DFT results

r²SCAN + one-dimensional multiphonon theory with HSE06 coupling predicts that the point defect V<sub>Al</sub> in rhombohedral LAO (space group R-3c) (net spin 1 μB at charge 0 and 0 μB at charge -1) (remark: the same atoms are lower as another defect; one charge is never the lowest (negative U); the spin is unsure; from an extrapolated curve; such values missed their lab check badly, and real capture can be far faster) has a direct MPE hole capture cross section at 300 K (initial charge -1) of 5.3e-15 cm².
ωB97M-V//r²SCAN+rVV10 predicts that the reaction O-H* + ZnEt2 → O-ZnEt* + C2H6 (first ligand exchange) on Ge(100)-(2×1) with one OH and one H per dimer, all OH on the same side of the dimer row (1.28 nm² cell) (remark: not checked against measurements) has an adsorption energy of the reactant before it reacts (negative values mean binding) of -0.78 eV, an E(separated products) − E(separated reactants) of -1.38 eV, a reaction energy excluding product desorption (separated reactants to adsorbed products) of -1.58 eV and an energy of desorption of the gaseous product of 0.20 eV.
LAK ΔSCF on r²SCAN geometries predicts that an O atom (neighbours Zn at 1.90 Å (which has 4 O), Zn at 1.92 Å (4 O), Zn at 1.96 Å (4 O), Zn at 2.16 Å (4 O); 3.8 Å from the defect) at an O vacancy holding one H (charge -1; as H on metal; the missing O was bonded to 2 In and 2 Zn; nearest metals Zn at 1.9 Å, In at 1.9 Å, Zn at 2.4 Å, In at 2.6 Å and Zn at 3.0 Å) in indium zinc oxide (amorphous, 1 In per 2 Zn) (remark: not checked against measurements; a learned potential made the glass; it may ionize in a larger cell; metals trap two of the electrons, and in HSE06 such forms are almost never as stable as charge +1; without the cell's charged background, about 0.2 eV higher per unit of positive charge) has an O 1s XPS binding energy shift vs. the mean over O atoms in the defect-free film of 0.03 eV.
rev-vdW-DF2//r²SCAN+rVV10 predicts that the reaction 1/2 Br2(g) → Br(surface) on pristine p(2×2)-reconstructed Si<sub>0.5</sub>Ge<sub>0.5</sub>(100) slab with tilted dimers after Br adsorption at 8.2 per nm² (1.23 nm² cell) (remark: r2SCAN+rVV10 missed its lab check on metals; a rebuilt layer, which a real surface needn't reach; one random arrangement of the alloy) has an avg. reaction energy, initial coverage 6.5 nm⁻², final coverage as stated of -0.84 eV.